Calculated properties

Sr6PdN (C2/m) | r²SCAN+rVV10 | E_exfol 49.7 meV/Å² | E_exfol/atom 302 meV/atom | single-layer electronic density of states at the Fermi energy 0.56 per eV per atom | work function of the layer 2.77 eV | M_tot (monolayer) 0.59 μB per formula unit
ZnAs2O4 (P21/c) | r²SCAN+rVV10 | E_exfol 22.6 meV/Å² | E_exfol/atom 36 meV/atom | monolayer IP 6.23 eV | electron affinity of the monolayer 2.04 eV
GeTaSe4 (C2/m) | r²SCAN+rVV10 | E_exfol 20.6 meV/Å² | E_exfol/atom 80 meV/atom | single-layer electronic density of states at the Fermi energy 0.41 per eV per atom | work function of the layer 5.47 eV | layer thickness between outermost atomic planes 3.05 Å
C14H16N2O8Zn (P-1) | r²SCAN+rVV10 | E_exfol 27.6 meV/Å² | E_exfol/atom 46 meV/atom | monolayer IP 5.07 eV | electron affinity of the monolayer 3.00 eV
Re2O5(SO4)2 (Pbcm) | r²SCAN+rVV10 | E_exfol 19.9 meV/Å² | E_exfol/atom 35 meV/atom | monolayer IP 8.81 eV | electron affinity of the monolayer 6.18 eV
Bi2Sn2Se5 (P-3m1) | r²SCAN+rVV10 | E_exfol 18.8 meV/Å² | E_exfol/atom 32 meV/atom | monolayer IP 5.44 eV
IrNb3S8 (C2/c) | r²SCAN+rVV10 | E_exfol 23.1 meV/Å² | E_exfol/atom 75 meV/atom | single-layer electronic density of states at the Fermi energy 0.32 per eV per atom | work function of the layer 5.43 eV | layer thickness between outermost atomic planes 3.32 Å
AgPb4O4Cl (P4/n) | r²SCAN+rVV10 | E_exfol 36.4 meV/Å² | E_exfol/atom 121 meV/atom | monolayer IP 5.83 eV
GeAsP (P2_1) | r²SCAN+rVV10 | E_exfol 25.1 meV/Å² | E_exfol/atom 109 meV/atom | monolayer IP 5.76 eV | electron affinity of the monolayer 3.77 eV
FePdTe4 (P2/m) | r²SCAN+rVV10 | E_exfol 32.7 meV/Å² | E_exfol/atom 149 meV/atom | single-layer electronic density of states at the Fermi energy 0.24 per eV per atom | single-layer band overlap 0.13 eV | work function of the layer 4.78 eV
Nb7Te12 (C2/m) | r²SCAN+rVV10 | E_exfol 26.0 meV/Å² | E_exfol/atom 49 meV/atom | exfoliation energy for a more favorable stacking order 26.6 meV/Å² | single-layer electronic density of states at the Fermi energy 0.53 per eV per atom | work function of the layer 5.30 eV
CeSnAsN (R-3m) | r²SCAN+rVV10 | E_exfol 30.6 meV/Å² | E_exfol/atom 52 meV/atom | exfoliation energy for a more favorable stacking order 39.8 meV/Å²
C2H5ClN6PbS (P21/c) | r²SCAN+rVV10 | E_exfol 31.5 meV/Å² | E_exfol/atom 42 meV/atom | monolayer IP 4.89 eV | electron affinity of the monolayer 1.40 eV
AuSnF6 (P-1) | r²SCAN+rVV10 | E_exfol 25.7 meV/Å² | E_exfol/atom 92 meV/atom | monolayer IP 8.46 eV
C6H8ClCuN2 (C2/c) | r²SCAN+rVV10 | E_exfol 15.8 meV/Å² | E_exfol/atom 19 meV/atom | monolayer IP 3.85 eV | electron affinity of the monolayer 2.36 eV | layer thickness between outermost atomic planes 8.66 Å
Ca3Cu2O4I2 (I4/mmm) | r²SCAN+rVV10 | E_exfol 16.9 meV/Å² | E_exfol/atom 23 meV/atom | monolayer IP 6.26 eV
LiAlP2S6 (C2/c) | r²SCAN+rVV10 | E_exfol 14.3 meV/Å² | E_exfol/atom 50 meV/atom | monolayer IP 6.80 eV | electron affinity of the monolayer 3.50 eV
BiTi2Se6 (C2/m) | r²SCAN+rVV10 | E_exfol 18.5 meV/Å² | E_exfol/atom 75 meV/atom | exfoliation energy for a more favorable stacking order 20.5 meV/Å² | single-layer electronic density of states at the Fermi energy 0.27 per eV per atom | work function of the layer 6.00 eV
RhAsCl2 (P3m1) | r²SCAN+rVV10 | E_exfol 15.6 meV/Å² | E_exfol/atom 44 meV/atom | vacuum level difference between the two sides of the monolayer 0.31 eV | layer thickness between outermost atomic planes 4.75 Å
Mn3PS8 (R-3m) | r²SCAN+rVV10 | E_exfol 18.8 meV/Å² | E_exfol/atom 60 meV/atom | exfoliation energy for a more favorable stacking order 20.0 meV/Å² | monolayer IP 5.71 eV
Lu2CI2 (P-3m1) | r²SCAN+rVV10 | E_exfol 17.6 meV/Å² | E_exfol/atom 43 meV/atom | monolayer IP 5.09 eV
NiMnSe2 (P-4m2) | r²SCAN+rVV10 | E_exfol 21.9 meV/Å² | E_exfol/atom 87 meV/atom | single-layer electronic density of states at the Fermi energy 0.60 per eV per atom | work function of the layer 4.93 eV
AgC2S2O6F6 (P-1) | r²SCAN+rVV10 | E_exfol 9.6 meV/Å² | E_exfol/atom 12 meV/atom | monolayer IP 7.42 eV | electron affinity of the monolayer 6.62 eV
ThTeSeI2 (C2/m) | r²SCAN+rVV10 | E_exfol 12.9 meV/Å² | E_exfol/atom 70 meV/atom | monolayer IP 5.97 eV
C10H8AgClN2 (C2/c) | r²SCAN+rVV10 | E_exfol 18.6 meV/Å² | E_exfol/atom 28 meV/atom | monolayer IP 4.48 eV | electron affinity of the monolayer 3.15 eV
MgGeO3 (P21/m) | r²SCAN+rVV10 | E_exfol 29.8 meV/Å² | E_exfol/atom 49 meV/atom | monolayer IP 8.36 eV | electron affinity of the monolayer 3.74 eV
C14H11O4Rb (C2/c) | r²SCAN+rVV10 | E_exfol 12.5 meV/Å² | E_exfol/atom 9 meV/atom | monolayer IP 5.52 eV | electron affinity of the monolayer 1.74 eV
HfSnS4 (C2/m) | r²SCAN+rVV10 | E_exfol 16.5 meV/Å² | E_exfol/atom 64 meV/atom | monolayer IP 6.92 eV
AgRuF7 (P2_1/c) | r²SCAN+rVV10 | E_exfol 17.3 meV/Å² | E_exfol/atom 31 meV/atom | E_exf (unrelaxed layer) 22.8 meV/Å² | monolayer IP 8.85 eV | electron affinity of the monolayer 8.00 eV
Ba3SrPd (Pmn2_1) | r²SCAN+rVV10 | E_exfol 42.8 meV/Å² | E_exfol/atom 282 meV/atom | single-layer electronic density of states at the Fermi energy 0.65 per eV per atom | work function of the layer 2.46 eV | M_tot (monolayer) 0.32 μB per formula unit
GePTe (Pnna) | r²SCAN+rVV10 | E_exfol 14.7 meV/Å² | E_exfol/atom 63 meV/atom | exfoliation energy for a more favorable stacking order 15.1 meV/Å²
NbTeSe (R3m) | r²SCAN+rVV10 | E_exfol 23.6 meV/Å² | E_exfol/atom 88 meV/atom | vacuum level difference between the two sides of the monolayer 0.39 eV | M_tot (monolayer) 0.98 μB per formula unit | layer thickness between outermost atomic planes 3.49 Å